An O atom (bonded to 1 In, 1 Ga and 1 Zn; 3.87 Å from the defect) at interstitial H (charge -1; as H on metal; nearest metals In at 1.7 Å, Ga at 2.9 Å, In at 2.9 Å, Ga at 3.4 Å and Ga at 3.5 Å) in a-InGaZnO$_4$ at a low density of 5.53 g/cm³ was studied in LAK on r2SCAN geometries (remark: such values missed their lab check; a learned potential made the glass; usually not the lowest form at this charge; includes a lasting rearrangement of the glass), where its quadrupole coupling C_Q of ¹⁷O equals 3.76 MHz.
Within HSE06 on r2SCAN geometries, an O atom (bonded to 3 In; 3.10 Å from the defect) at interstitial H (charge -1; as a hydroxyl; nearest metals In at 2.6 Å, In at 2.7 Å, In at 2.8 Å, In at 2.9 Å and In at 2.9 Å) in indium zinc oxide (amorphous, 5 In per 1 Zn) (remark: such values missed their lab check; a learned potential made the glass; it may ionize in a larger cell; metals trap two of the electrons, and in HSE06 such forms are almost never as stable as charge +1; includes a lasting rearrangement of the glass) is found to have a quadrupole coupling C_Q of ¹⁷O of 4.19 MHz.
An O atom (bonded to 2 Ga and 2 Zn; 3.93 Å from the defect) at an O vacancy (charge 0; the missing O was bonded to 1 Ga and 2 Zn; nearest metals Ga at 1.6 Å, Zn at 1.7 Å, Zn at 1.8 Å, In at 3.0 Å and Ga at 3.4 Å) in amorphous indium gallium zinc oxide with an atomic ratio of In:Ga:Zn = 5:1:3 was studied in LAK on r2SCAN geometries (remark: such values missed their lab check; a learned potential made the glass), where its quadrupole coupling C_Q of ¹⁷O equals 3.08 MHz.
Within r2SCAN, an O atom (bonded to 2 In and 2 Zn; 3.07 Å from the defect) at an O vacancy holding one H (charge -1; as H on metal; the missing O was bonded to 2 In, 1 Ga and 1 Zn; nearest metals Zn at 1.9 Å, Ga at 2.0 Å, In at 2.1 Å, In at 2.4 Å and Ga at 3.4 Å) in amorphous indium gallium zinc oxide with an atomic ratio of In:Ga:Zn = 3:1:2 (remark: such values missed their lab check; a learned potential made the glass; it may ionize in a larger cell; metals trap two of the electrons, and in HSE06 such forms are almost never as stable as charge +1) is found to have a quadrupole coupling C_Q of ¹⁷O of -2.90 MHz and a field-gradient asymmetry η of 0.63.
Within r2SCAN, an O atom (bonded to 3 In and 1 Ga; 2.54 Å from the defect) at an O vacancy holding one H (charge +1; as H on metal; the missing O was bonded to 2 In and 1 Ga; nearest metals In at 2.0 Å, In at 2.2 Å, Ga at 2.9 Å, In at 3.3 Å and In at 3.9 Å) in amorphous indium gallium zinc oxide with an atomic ratio of In:Ga:Zn = 4:1:1 (remark: such values missed their lab check; a learned potential made the glass; includes a lasting rearrangement of the glass) is found to have a quadrupole coupling C_Q of ¹⁷O of 2.21 MHz and a field-gradient asymmetry η of 0.49.
Within LAK on r2SCAN geometries, an O atom (bonded to 1 In and 2 Zn; to 2 In and 2 Zn without the defect; 2.84 Å from the defect) at an O vacancy holding one H (charge +1; as H on metal; the missing O was bonded to 1 In and 3 Zn; nearest metals Zn at 2.0 Å, Zn at 2.1 Å, Zn at 2.4 Å, In at 2.5 Å and In at 3.0 Å) in amorphous indium gallium zinc oxide with an atomic ratio of In:Ga:Zn = 3:1:1 (remark: such values missed their lab check; a learned potential made the glass; the sign means little, as η is near 1) is found to have a quadrupole coupling C_Q of ¹⁷O of -2.62 MHz.
An O atom (bonded to 3 In and 1 Zn; 3.20 Å from the defect) at interstitial H (charge +1; as a hydroxyl; nearest metals Ga at 2.3 Å, Zn at 2.5 Å, In at 2.7 Å, Ga at 2.7 Å and Zn at 2.8 Å) in amorphous indium gallium zinc oxide with an atomic ratio of In:Ga:Zn = 2:1:1 was studied in r2SCAN (remark: such values missed their lab check; a learned potential made the glass), where its quadrupole coupling C_Q of ¹⁷O equals 2.30 MHz and its field-gradient asymmetry η equals 0.49.
An O atom (bonded to 3 In; to 4 In without the defect; 3.55 Å from the defect) at interstitial H (charge -1; as H on metal; nearest metals In at 1.8 Å, In at 2.2 Å, In at 2.8 Å, In at 3.4 Å and In at 3.5 Å) in am-In$_2$O$_3$ was studied in HSE06 on r2SCAN geometries (remark: such values missed their lab check; a learned potential made the glass; usually not the lowest form at this charge), where its quadrupole coupling C_Q of ¹⁷O equals 3.50 MHz.
Within HSE06 on r2SCAN geometries, an O atom (bonded to 2 In, 1 Ga and 1 Zn; 2.60 Å from the defect) at an O vacancy holding one H (charge -1; as H on metal; the missing O was bonded to 2 In and 2 Zn; nearest metals Zn at 2.0 Å, In at 2.1 Å, In at 2.3 Å, Zn at 2.4 Å and Ga at 2.7 Å) in amorphous indium gallium zinc oxide with an atomic ratio of In:Ga:Zn = 2:1:2 (remark: such values missed their lab check; a learned potential made the glass; it may ionize in a larger cell; metals trap two of the electrons, and in HSE06 such forms are almost never as stable as charge +1) is found to have a quadrupole coupling C_Q of ¹⁷O of -2.02 MHz.
An O atom (neighbours Zn at 1.91 Å (which has 3 O), Zn at 1.96 Å (5 O), In at 2.08 Å (4 O); 2.77 Å from the defect) at an O vacancy (charge 0; the missing O was bonded to 1 In, 1 Ga and 2 Zn; nearest metals Ga at 1.7 Å, Zn at 1.7 Å, Zn at 1.9 Å, In at 2.8 Å and Ga at 3.5 Å) in amorphous indium gallium zinc oxide with an atomic ratio of In:Ga:Zn = 1:3:6 was studied in r2SCAN (remark: such values missed their lab check; a learned potential made the glass), where its quadrupole coupling C_Q of ¹⁷O equals 5.76 MHz and its field-gradient asymmetry η equals 0.30.
An O atom (bonded to 1 In, 1 Ga and 1 Zn at 1.83 to 2.13 Å) (the higher in coupling of 2 such) in amorphous indium gallium zinc oxide with an atomic ratio of In:Ga:Zn = 2:2:1 (melt-quench model no. 1, without defects) was studied in r2SCAN with semicore states (remark: such values missed their lab check; a learned potential made the glass), where its quadrupole coupling C_Q of ¹⁷O equals 5.37 MHz.
Within LAK on r2SCAN geometries, an O atom (of a hydroxyl; neighbours Ga at 1.83 Å (which has 4 O), Zn at 2.19 Å (3 O); H at 0.979 Å; 0.98 Å from the defect) at interstitial H (charge -1; as a hydroxyl; nearest metals Ga at 2.3 Å, Zn at 2.5 Å, Ga at 2.8 Å, Zn at 2.8 Å and Ga at 2.9 Å) in amorphous indium gallium zinc oxide with an atomic ratio of In:Ga:Zn = 1:3:2 (remark: such values missed their lab check; a learned potential made the glass; metals trap two of the electrons, and in HSE06 such forms are almost never as stable as charge +1) is found to have a quadrupole coupling C_Q of ¹⁷O of -6.09 MHz and a field-gradient asymmetry η of 0.76.
Within r2SCAN, an O atom (bonded to 2 In and 1 Ga; 3.16 Å from the defect) at interstitial H (charge -1; as H on metal; nearest metals In at 1.8 Å, Ga at 2.7 Å, In at 2.8 Å, Ga at 2.9 Å and Ga at 3.1 Å) in amorphous In-Ga oxide (In:Ga = 1:1) (remark: such values missed their lab check; a learned potential made the glass; usually not the lowest form at this charge) is found to have a quadrupole coupling C_Q of ¹⁷O of 5.22 MHz and a field-gradient asymmetry η of 0.59.
An O atom (bonded to 4 In at 2.09 to 2.32 Å) in amorphous indium gallium zinc oxide with an atomic ratio of In:Ga:Zn = 10:1:1 (melt-quench model no. 2, without defects) was studied in r2SCAN with semicore states (remark: such values missed their lab check; a learned potential made the glass), where its quadrupole coupling C_Q of ¹⁷O equals 3.46 MHz.
Within HSE06 on r2SCAN geometries, an O atom (bonded to 3 Ga; 3.60 Å from the defect) at interstitial H (charge +1; as a hydroxyl; nearest metals Ga at 2.2 Å, Ga at 2.3 Å, Ga at 2.6 Å, Ga at 2.8 Å and Ga at 3.4 Å) in gallium zinc oxide (amorphous, 2 Ga per 1 Zn) (remark: such values missed their lab check; a learned potential made the glass) is found to have a quadrupole coupling C_Q of ¹⁷O of 4.83 MHz.
Within r2SCAN, an O atom (bonded to 3 Ga; to 4 Ga without the defect; 3.76 Å from the defect) at an O vacancy (charge 0; the missing O was bonded to 3 Ga; nearest metals Ga at 1.7 Å, Ga at 1.9 Å, Ga at 3.1 Å, Ga at 3.2 Å and Ga at 3.7 Å) in amorphous Ga2O3 (remark: such values missed their lab check; a learned potential made the glass; includes a lasting rearrangement of the glass) is found to have a quadrupole coupling C_Q of ¹⁷O of 3.75 MHz and a field-gradient asymmetry η of 0.61.
An O atom (neighbours Zn at 1.94 Å (which has 4 O), Zn at 1.96 Å (3 O), Zn at 2.16 Å (5 O), In at 2.27 Å (6 O); 2.52 Å from the defect) at an O vacancy (charge +2; the missing O was bonded to 1 In and 3 Zn; nearest metals Zn at 2.1 Å, In at 2.2 Å, Zn at 2.3 Å, Zn at 2.4 Å and In at 3.4 Å) in indium zinc oxide (amorphous, 1 In per 3 Zn) was studied in HSE06 on r2SCAN geometries (remark: such values missed their lab check; a learned potential made the glass; includes a lasting rearrangement of the glass), where its quadrupole coupling C_Q of ¹⁷O equals 3.73 MHz and its field-gradient asymmetry η equals 0.59.
Within HSE06 on r2SCAN geometries, an O atom (bonded to 4 Ga; 3.57 Å from the defect) at interstitial H (charge -1; as a hydroxyl; nearest metals Ga at 2.4 Å, Ga at 2.4 Å, Ga at 2.4 Å, Ga at 2.5 Å and Ga at 2.8 Å) in amorphous indium gallium zinc oxide with an atomic ratio of In:Ga:Zn = 1:4:1 (remark: such values missed their lab check; a learned potential made the glass; it may ionize in a larger cell; metals trap two of the electrons, and in HSE06 such forms are almost never as stable as charge +1) is found to have a quadrupole coupling C_Q of ¹⁷O of 3.71 MHz.